First-principles data

r²SCAN+rVV10 predicts that BaLaAgS3 (space group C2/m) has a Pugh ratio (K/G) of 2.11, a longitudinal acoustic velocity of 4.28 km/s, a shear wave velocity of 2.31 km/s, a vm of 2.57 km/s, a Debye temperature of 258 K and a minimum lattice thermal conductivity of 0.56 W m⁻¹ K⁻¹. r²SCAN+rVV10 predicts that SrCaLa2S4 (space group P2/m) has a width of the hyperbolic region of 0.00 eV and an average imaginary part of the interband relative permittivity (800–2500 nm) of 3.3. DFT-r2SCAN gives Ba2AgZn2Al (space group Ibam) an interband imaginary permittivity ε″ at 3 eV of 7.4 and an interband imaginary permittivity ε″ at 5 eV of 3.9. DFT-r2SCAN gives MgPdPt4As (space group P4/mmm) a reflectivity (450 nm) of 64 %, a reflectivity (550 nm) of 66 %, a reflectivity (633 nm) of 60 % and a reflectivity (650 nm) of 59 %. DFT-r2SCAN gives Y2PdSi3 (space group P6/mmm) a bare intraband plasma frequency ħω_p of 3.44 eV, a minimum unscreened plasma energy over polarizations of 3.33 eV, a lowest plasmon energy of 15.43 eV, a solar absorptance of an opaque sample of 51 %, a visible transmittance T_vis at a film thickness of 10 nm of 23 % and a width of the hyperbolic region of 0.00 eV. r²SCAN+U gives Mg3FeO6 (space group R-3) an average partial charge on magnesium by Bader partitioning of 1.76 e, an average partial charge on iron by Bader partitioning of 2.03 e and an average partial charge on oxygen by Bader partitioning of -1.22 e. r²SCAN+rVV10 gives Rb3Pa2NpTe6 (space group C2/m) a V/N of 37.6 Å^3/atom. DFT-r2SCAN predicts that gallium albite (NaGaSi3O8) has a zz component of the Na electric-field-gradient tensor in its principal axis system of 1.21 ×10²¹ V/m², an EFG asymmetry (Na) of 0.67, an absolute value of the nuclear quadrupole coupling constant of sodium of 3.04 MHz, a position of the highest-frequency peak in the sodium NQR spectrum of 1.63 MHz, a zz component of the Ga electric-field-gradient tensor in its principal axis system of -2.94 ×10²¹ V/m² and an EFG asymmetry (Ga) of 0.96. r²SCAN+rVV10 predicts that K3TlPu2S6 (space group C2/m) has an effective mass of holes at 12° to the a-axis of 1.5 mₑ, a b-axis hole mass mh,b of 2.4 mₑ and a hole effective mass at 12 degrees from the direction perpendicular to the ab plane of 13 mₑ. DFT-r2SCAN predicts that Rh6GaAl5 (space group Cmmm) has a resistivity–mean free path product along the worst axis of 18.2 ×10⁻¹⁶ Ω m². DFT-r2SCAN gives Cs2KRhF6 (space group Fm-3m) a VB1–VB2 splitting of 0.00 eV. DFT-HSE06 predicts that Ba3UZr2O9 (space group P-3m1) has a maximum absolute local magnetic moment on U (atomic-sphere integration) of 1.64 μB.